DFT results

1. surface reaction CCCCC_ads → CCC_ads + C2_ads at the Al/Sc-terminated (111) surface of Al3Sc: RPBE//rev-vdW-DF2 (remark: the surface itself rearranges) activation energy (Ea) relative to the adsorbed reactant state 1.50 eV
2. the reaction Al(CH3CH(CH2)CH3)3F* → Al(CH3CH(CH2)CH3)3* + F* on Al/Rh-terminated RhAl(110): RPBE//rev-vdW-DF2 activation energy (Ea) relative to the adsorbed reactant state 1.37 eV
3. CH2N_ads → CH2_ads + N_ads on aluminum-terminated theta-phase CuAl2(001): RPBE//rev-vdW-DF2 activation energy (Ea) relative to the adsorbed reactant state 1.10 eV
4. the reaction Mo(NH)Cl2* → Mo(HCl)NCl* on Mo/N-terminated β-Mo2N(001): rev-vdW-DF2 (remark: this method missed its lab check; only an estimate, as no saddle converged) activation energy (Ea) relative to the adsorbed reactant state 2.04 eV
5. cyclo[CH2CH2CH2CH2CH2](ads) → cyclo[CH2CH2CH2CH2CH](ads) + H(ads) on the Si-terminated (111) surface of C54-TiSi2: rev-vdW-DF2 (remark: this method missed its lab check) activation energy (Ea) relative to the adsorbed reactant state 1.43 eV, apparent activation energy relative to the gas-phase reactant 1.02 eV
6. elementary step CFO* + * → CO* + F* on Ir(211): r²SCAN+rVV10//rev-vdW-DF2 (remark: the same calculation in rev-vdW-DF2 missed its lab check; the saddle is mainly another motion than the bond's breaking) activation energy (Ea) relative to the adsorbed reactant state 0.61 eV
7. HCOOH* fragmentation step giving HCO* + OH* on an Rh(211) slab: RPBE//rev-vdW-DF2 activation energy (Ea) relative to the adsorbed reactant state 0.89 eV, apparent activation energy relative to the gas-phase reactant 0.51 eV
8. the reaction Ru(chd)(CO)* → Ru(CO)* + chd* on Ru(10-11), chd: 1,3-cyclohexadiene: RPBE//rev-vdW-DF2 (remark: close to its periodic image, so may depend on the cell's size; the barrier may be too low, as DFT didn't follow the whole path; DFT didn't follow the whole path) activation energy (Ea) relative to the adsorbed reactant state 1.19 eV
9. cleavage of SiH3CH3* into CH3* and SiH3* on δ-Ni2Si(100) terminated by Ni (axis convention b < a < c): RPBE//rev-vdW-DF2 (remark: it probably has a faster way to split; an earlier saddle may be higher) activation energy (Ea) relative to the adsorbed reactant state 1.12 eV, apparent activation energy relative to the gas-phase reactant 0.07 eV
10. the reaction HCHO* → HCO* + H* on Si-terminated hexagonal MoSi2(10-11): RPBE//rev-vdW-DF2 activation energy (Ea) relative to the adsorbed reactant state 1.17 eV, apparent activation energy relative to the gas-phase reactant -0.18 eV
11. elementary step OC(O)CFO* + * → OC(O)CO* + F* on Cu(111): optB88-vdW//rev-vdW-DF2 (remark: the same calculation in rev-vdW-DF2 missed its lab check) activation energy (Ea) relative to the adsorbed reactant state 1.03 eV
12. the reaction Ni(tmeda)Cl* → NiCl* + tmeda* on Al/Ni-terminated NiAl(110), tmeda: tetramethylethylenediamine: r²SCAN+rVV10//rev-vdW-DF2 (remark: the same calculation in rev-vdW-DF2 missed its lab check) activation energy (Ea) relative to the adsorbed reactant state 0.79 eV